When the gas-phase reaction Ni(CO)3(NMe3) → Ni(CO)3 + NMe3 is calculated with CCSD(T)//PBE0-D3(BJ) (remark: the program warned about an electronic state), the bond dissociation enthalpy at 298 K is 96.0 kJ/mol.

When a Hf_Mo center in C11b moly disilicide is calculated with RPBE (remark: not checked against measurements), the lowest principal value of the elastic dipole (positive if it expands the crystal) is 7.2 eV, the middle principal value of the elastic dipole (positive if it expands the crystal) is 7.2 eV and the highest principal value of the elastic dipole (positive if it expands the crystal) is 14.2 eV.

We ran RPBE on r2SCAN geometries on Sn on Al's site in TiAl3 [I4/mmm] (the lowest of the inequivalent sites, rich limits set by the pure elements or spontaneous vacancies, ignoring other compounds) (remark: not checked against measurements) and found that its solution energy (Ti-rich, Sn from bulk Sn) is -0.10 eV and its solution energy (Al-rich, Sn from bulk Sn) is 0.42 eV.

We ran rev-vdW-DF2 with HSE06 band edges on a Si_In center in zinc-blende indium(III) phosphide (Δμi = 0 for all elements, relative to the elemental phases) (remark: not checked against measurements) and found that its formation energy with Fermi level in mid gap is 0.16 eV and its most stable charge with Fermi level in mid gap is 1 e.

We ran DFT-r2SCAN on the Σ7 (321)[-111] symmetric tilt grain boundary in fcc Al (pulled along its normal at 0 K with the lateral lattice held, 52-site bicrystal 4.9 Å across at its narrowest with boundaries 14 Å apart, 450 eV cutoff, strain counted from the clean bicrystal's length, tension positive) (remark: not fully relaxed) and found that its normal stress (at 17.25% strain) is 6.2 GPa and its normal stress (at 18% strain) is 6.5 GPa.

When the F + Te system (two neutral atoms in free space) (collision: head-on, energy: CM frame, electronic state: lowest found) is calculated with scalar-relativistic CCSD(T) (remark: not checked against measurements), the distance of closest approach (at 1000 eV) is 0.4875 Å and the distance of closest approach (at 3000 eV) is 0.3196 Å.

We ran r2SCAN + T-matrix and Boltzmann transport on a Nb_Sn center in rutile stannic oxide (defects of charge +1 at 1×10²⁰ cm⁻³, no scattering by free electrons or holes, mean over crystal directions) (remark: this method missed its lab check on dopants that give free carriers; the defect's scattering is probably a little low; the change in the bonds probably reaches beyond the atoms calculated) and found that its lattice thermal conductivity at 200 K is 65.1 W/(m K), its lattice thermal conductivity at 400 K is 29.9 W/(m K) and its lattice thermal conductivity at 600 K is 19.4 W/(m K).

We ran DFT-HSE06 on a Mg_i center in rutile titania (Δμi = 0 for all elements, relative to the elemental phases) (remark: a lower state may be missing; not checked against measurements) and found that its formation energy with Fermi level in mid gap is -3.83 eV, its most stable charge with Fermi level in mid gap is 2 e, its formation energy with Fermi level at valence band top (charge +2) is -7.24 eV and its formation energy with Fermi level at valence band top (charge +1) is -3.96 eV.

We ran r2SCAN on r2SCAN+rVV10 geometries on a surface Si atom (bonded to 3 Si, and to N of the adsorbate; 1.7 Å below the adsorbate-free surface's top heavy atom) beside reacted Zr(NMe2)4 (split into C6H18ClN3Zr (with Cl from the slab, with no bond to the surface) and C2H6N (on Si)) on Cl/Si(100)-(2×1) (1 ML, one Cl per dimer atom) (coverage 0.85 × 10¹⁴ cm⁻²) (remark: other products may be lower) and found that its Bader charge of Si (ground state) is 0.88 e and its Bader charge of Si (with the core hole, counting its charge) is -0.29 e.

We ran r2SCAN+rVV10 on the reaction Zr-O + H2O → Zr-OH + H-O of one molecule with one Zr-O bond in amorphous ZrO2 (at one 1.99 Å bond picked for a low transition state, with the attacked Zr bonded to 6 O, and the leaving O to 2 Zr at an angle of 119° to the bond) (remark: a learned potential made the glass; other bonds change too) and found that its zero-point correction to the energy of the molecule beside the bond before it reacts (relative to the free gas and the empty glass) is 0.10 eV.

When an O atom (bonded to 1 In and 4 Zn; 2.94 Å from the defect) at an O vacancy (charge 0; the missing O was bonded to 2 In and 2 Zn; nearest metals Zn at 1.5 Å, In at 1.9 Å, In at 2.4 Å, Zn at 2.6 Å and Zn at 3.0 Å) in amorphous In-Zn-O with In:Zn = 1:3 is calculated with DFT-r2SCAN (remark: not checked against measurements; a learned potential made the glass; it may ionize in a larger cell; includes a lasting rearrangement of the glass; with the core hole its sign may differ), the initial-state O 1s binding-energy shift (relative to its element's mean in the defect-free film) is -0.08 eV and the initial-state O 1s binding-energy shift (relative to the same atom without the defect) is -0.17 eV.

When an O atom (bonded to 2 In and 1 Zn; 3.50 Å from the defect) at interstitial H (charge -1; as a hydroxyl; nearest metals Zn at 2.7 Å, In at 2.8 Å, In at 2.8 Å, In at 2.8 Å and Zn at 2.9 Å) in a-InGaZnO (In:Ga:Zn = 5:1:3) is calculated with LAK on r2SCAN geometries (remark: such values missed their lab check; a learned potential made the glass; it may ionize in a larger cell; metals trap two of the electrons, and in HSE06 such forms are almost never as stable as charge +1; includes a lasting rearrangement of the glass), the quadrupole coupling C_Q of ¹⁷O is 4.82 MHz.

When Cu(cyclo[CCH2CH2CHCHCH2CH2CH]) adsorbed on Al-terminated θ-CuAl2(001) is calculated with r2SCAN+rVV10//rev-vdW-DF2 (remark: the same calculation in rev-vdW-DF2 missed its lab check; the surface itself rearranges), the formation energy (against Cu(s), CH4(g) and H2(g)) is 8.56 eV.

When the gas-phase dissociative ionization e⁻ + BMe(OMe)2 → BMe(OMe) + OCH3⁺ (rearranged) + 2 e⁻ is calculated with CCSD(T)//ωB97X-D3(BJ) (remark: not checked against measurements), the thermochemical threshold energy at 0 K is 12.93 eV.

We ran DFT-r2SCAN on Mn at the coincidence boundary between Ru (0001) and WC-prototype TaN (0001) terminated by Ta (solute at the most open of the Ru sites, 1.01 nm² of interface per solute, matching 16:13 surface unit cells, rotated 13.9°, TaN at 2.2% and 2.2% strain) (remark: not checked against measurements; an idealized interface, with no sites tried inside the TaN) and found that its segregation energy from a substitutional site in bulk Ru (negative if bound) is -0.09 eV.

We ran B3LYP-D4/C-PCM on the first transition state in the aqueous cleavage of the Si-O bond of Si(OH)F2-OSiH3 (a cluster model of SiO2) by HO2⁻ (keeping its O-O bond) (3 further explicit waters, etchant at 1 mol/L, associative path; at this point: Si-O forms) and found that its Si-O distance (bond to the leaving group) is 1.606 Å, its magnitude of the imaginary frequency is 87 cm-1, its Si-O distance (forming bond) is 2.586 Å and its angle between the forming bond and the bond to the leaving group is 78 degrees.

We ran LC-ωPBE-D3(BJ)/SMD//B3LYP-D4 on acid hydrolysis of the Si–N bond in the silicon nitride cluster model Si(NHSiH3)F2-NHSiH3 by H3O⁺ in aqueous solution (3 added explicit waters, c(etchant) = 1 mol/L, along the associative path) (remark: this method missed its lab check) and found that its Gibbs energy of the reactant complex relative to the separated reactants (25 °C) is 39.1 kJ/mol, its Gibbs energy of the first transition state relative to the separated reactants (Si-O forms, 25 °C) is 62.2 kJ/mol, its Gibbs energy of the first intermediate relative to the separated reactants (adduct, 25 °C) is 23.3 kJ/mol, its Gibbs energy of the second intermediate relative to the separated reactants (adduct, 25 °C) is 26.4 kJ/mol, its Gibbs energy of the third transition state relative to the separated reactants (Si-N breaks, 25 °C) is 37.5 kJ/mol and its Gibbs energy of the product complex relative to the separated reactants (25 °C) is -41.1 kJ/mol.

We ran r2SCAN + spin-orbit coupling + Boltzmann transport with a constant mean free path on Ta3Be2 [P4/mbm] (structure optimized with r2SCAN) (remark: the same calculation in r2SCAN missed its lab check) and found that its apparent carrier density from the size of the mean Hall coefficient at 295 K is 4.32 ×10²² cm⁻³ and its Hall mobility at 295 K per nm of mean free path is 1.49 cm²/(V s).

We ran rev-vdW-DF2 on CH2NC on W(110) and found that its shortest bond from adsorbate C to surface W is 2.11 Å, its shortest bond from adsorbate N to surface W is 2.18 Å, its longest C-N bond length within the adsorbate is 1.42 Å and its C-H bond length within the adsorbate is 1.10 Å.

We ran ωB97M-V//ωB97X-D3(BJ) on the gas-phase dissociation GeF4 → GeF3 + F (remark: not checked against measurements) and found that its bond dissociation energy at 0 K is 5.20 eV.

When Cd-doped layered hexagonal ZnO (50% of cation sites, layers held flat) (zero pressure, one Zn24Cd24O48 SQS) is calculated with HSE06 on r2SCAN+rVV10 geometries (remark: this method missed its lab check), the calculated band gap (counting any defect levels) is 1.65 eV.

We ran transition-state theory on ωB97M(2)//PBE0-D3(BJ) on the gas-phase reaction TaH5 + HF → TaH4F + H2 (remark: not checked against measurements; the reactants first form a complex; the barrier from the reactants' complex may be much higher; at the collision or kT/h limit) and found that its log10 of the rate per molecule in s⁻¹ under 100 Pa of the co-reactant (200 °C) is 7.0.

We ran r2SCAN+rVV10 + transition-state theory with a kT/h prefactor on a near-interface Si dangling bond backed by three O, SiO2 on Si0.5Ge0.5(001) strained to Si (3.6 Å into the amorphous SiO2 from interface 2, total charge 0, reaction: Si• + HCl → Si-Cl + H) (remark: one path at one site in one model; an end point may not be fully relaxed; not checked against measurements) and found that its log10 of the zero-point-corrected forward rate per second (at 125 °C) is 9.5, its log10 of the zero-point-corrected forward rate per second (at 400 °C) is 11.1, its log10 of the zero-point-corrected reverse rate per second (at 125 °C) is 2.7 and its log10 of the zero-point-corrected reverse rate per second (at 400 °C) is 7.1.

We ran HSE06 (partly with r2SCAN force constants) + T-matrix and Boltzmann transport on a Si_In center in c-indium sesquioxide (+1 charge state on the S6 indium site, excluding phonon scattering by free carriers) (remark: the same calculation in r2SCAN missed its lab check on dopants that give free carriers; the defect's scattering is probably a little low) and found that its threshold defect concentration (lowering the lattice thermal conductivity at 300 K by 10%) is 1.5e+20 cm⁻³.